Simulation summary

| crystal | case | method | remark | defect binding energy at the domain wall, where positive values favor binding [eV] |
|---|---|---|---|---|
| Al dopant on the Hf site at the 180° (010) domain wall in orthorhombic Pca2_1 Hf0.5Zr0.5O2 | with the tetragonal pattern kept and the polar layers in register, cations ordered in planes that alternate along c, at -2% biaxial strain across the polar axis, charge -1, defect at (0, 0, 0) of the non-polar parent's cell, one defect per 53 Å² of wall | LDA on r2SCAN+rVV10 geometries | not checked against measurements; the periodic cell distorts the wall's potential step; a lower state, in which the wall leaves or distant rows reverse, isn't counted; uncorrected for its images' field, which can attract the wall | 0.302 |